Compound, Space group, Theory, Energy of mixing from In2O3 and Ga2O3 in the R-3c structure [meV/atom]
InGaO3, R3c, SevenNet-l3i5+D3(BJ) (machine-learned potential), 21.53
InGa3O6, R3, PBEsol, 21.54